Relaxed structures from a DFT study of interstitial H in amorphous In-Sn-Zn oxide (In:Sn:Zn = 1:1:1)

They can include metastable forms and reference structures, such as a clean host or a free molecule. Learned potentials proposed many of the starting structures, and made any amorphous part.

A periodic cell (In20O90Sn20Zn20), relaxed in r2SCAN:
150
Lattice="12.3231 0 0 0 12.3231 0 0 0 12.3231" pbc="T T T"
O 1.031 6.417 0.001
O 0.758 10.618 0.06
O 10.455 10.905 0.151
Zn 2.608 11.182 0.337
Zn 8.671 11.73 0.302
In 5.424 5.18 0.546
O 7.661 4.998 0.698
O 2.369 0.961 0.836
O 5.635 3.146 0.989
O 10.529 5.7 1.042
O 5.614 7.344 1.044
Zn 10.76 1.769 1.127
In 7.72 2.949 1.143
O 2.422 8.341 1.069
O 8.557 8.37 1.085
In 4.449 1.508 1.155
O 8.766 1.133 1.314
O 11.621 8.602 1.306
O 2.499 4.689 1.413
O 5.997 0.315 1.688
Sn 11.823 10.606 1.721
In 5.647 10.552 1.828
In 8.815 6.431 1.885
O 3.581 10.91 1.912
O 12.072 0.302 2.048
O 7.867 10.962 1.982
In 2.05 6.611 2.269
O 10.758 2.977 2.516
Zn 11.274 4.818 2.571
Sn 1.615 0.993 2.68
O 4.93 5.231 2.689
Sn 7.591 0.48 2.9
Zn 8.616 9.427 2.972
Sn 5.513 7.283 3.121
O 3.682 1.507 3.239
O 0.786 9.845 3.157
O 7.459 2.687 3.299
In 3.217 3.908 3.283
O 0.072 6.401 3.308
O 6.301 9.16 3.273
Zn 2.727 9.772 3.326
O 10.507 10.421 3.254
O 7.305 6.255 3.378
O 3.583 7.91 3.403
O 1.356 2.827 3.504
In 11.534 8.36 3.603
O 9.609 4.929 3.742
O 9.512 7.7 3.653
O 9.194 0.656 4.072
In 6.269 4.402 4.123
O 2.425 5.621 4.17
In 9.509 2.877 4.296
O 0.978 0.307 4.449
In 11.211 12.141 4.377
O 6.324 12.231 4.437
O 3.514 11.138 4.671
Sn 4.474 0.574 4.986
O 4.441 3.712 5.018
Zn 0.616 5.575 4.981
Zn 6.374 10.202 5.01
Sn 8.869 6.193 5.092
O 5.367 6.597 5.096
O 11.181 1.944 5.209
O 8.243 10.45 5.228
Sn 0.849 2.172 5.414
In 3.297 6.995 5.508
O 7.502 4.737 5.725
O 11.278 8.475 5.708
O 2.281 8.873 5.698
In 8.58 0.104 6.035
O 2.915 1.601 6.021
O 0.649 4.046 6.07
O 8.021 7.729 6.073
O 5.195 9.17 6.105
O 10.545 11.512 6.252
O 8.796 2.229 6.403
O 10.195 5.432 6.423
In 9.528 9.337 6.42
O 5.696 1.848 6.481
Zn 0.62 8.327 6.546
Sn 3.459 10.269 6.522
O 1.481 6.441 6.705
O 4.824 11.765 6.75
Sn 6.109 7.483 6.778
Sn 4.077 3.096 6.928
O 0.369 1.27 7.159
Zn 10.763 2.163 7.249
In 7.234 3.428 7.352
O 4.226 6.925 7.528
O 2.143 11.463 7.73
O 7.637 12.133 7.838
O 2.33 3.273 7.979
O 5.282 4.2 7.986
Sn 1.041 4.846 8.005
Zn 11.056 11.627 8.122
Sn 5.734 0.505 8.172
Sn 2.037 1.12 8.173
O 6.816 6.395 8.331
O 7.021 9.098 8.27
O 11.569 3.605 8.443
Sn 10.226 5.249 8.402
O 0.846 8.703 8.423
O 3.448 9.385 8.396
O 9.672 10.134 8.383
O 9.717 7.322 8.526
Zn 2.49 7.483 8.641
O 3.992 1.465 8.654
O 10.368 1.036 8.84
O 8.539 4.056 8.843
O 12.04 6.097 8.895
Zn 11.479 8.047 9.125
Zn 5.21 9.349 9.125
O 6.684 1.987 9.185
Sn 7.978 10.739 9.309
O 2.472 5.643 9.411
In 4.857 5.829 9.383
Sn 7.975 7.683 9.377
Sn 1.849 10.261 9.399
O 12.259 10.954 9.527
O 5.867 11.203 9.481
In 8.706 1.63 9.882
O 1.157 1.224 9.993
Zn 11.998 2.612 10.172
O 5.196 7.815 10.242
Zn 5.222 2.708 10.49
O 9.939 5.235 10.452
O 6.003 4.533 10.727
O 2.183 8.671 10.714
O 8.251 9.254 10.711
O 2.929 11.39 10.733
O 8.362 12.075 10.75
Sn 8.031 4.758 10.878
Zn 2.745 1.389 11.081
O 7.707 6.73 11.068
O 11.395 8.048 11.075
O 3.376 3.228 11.192
O 0.452 4.097 11.164
Zn 4.944 11.457 11.157
In 11.809 12.033 11.162
O 4.725 0.995 11.457
O 8.382 2.891 11.465
O 11.094 1.54 11.597
Sn 2.263 4.822 11.603
In 11.514 5.764 11.578
O 3.894 5.998 11.673
In 4.017 8.127 11.964
Zn 9.943 8.912 12.147
Zn 7 8.347 12.194
Sn 0.782 8.437 12.178
O 5.451 9.846 12.178
